First-principles data

| formula | space group | system | functional | remark | result |
|---|---|---|---|---|---|
| CoAu₆Si | P4/mmm, No. 123 | - | LDA | - | formation energy from the elements 0.20 eV/atom |
| ordered Zr₀.₅Ti₀.₅N | P6̄m2, No. 187 | -0.75% (0001) biaxial strain | LDA | doubtful | avg. Fermi velocity vF 4.442 10⁵ m/s |